Q: What does PET-MAD-S 1.6 (machine-learned potential) give for Rb2AuCuSe2 [C2/m] (-1% uniaxial strain along [100])?
A: The volume is 34.2 A^3/atom.

Q: What does r2SCAN meta-GGA give for RhGeO4 [Cmmm] (+2% uniaxial strain along [010])?
A: The maximum first-shell Rh–neighbour separation r_max is 2.016 Å and the average lateral strain is -0.162 %.

Task: estimate the LAK result for CaCu2GaSi [I4mm] (on the lattice of CaRh2GaSi).
Answer: density of states N(E) averaged over approximately EF ± 0.2 eV 0.398 states/eV per atom

Task: estimate the DFT-LDA result for AlBN2 [R3m] (at 1.5 GPa).
Answer: calculated lowest direct band-gap energy E_dir 3.975 eV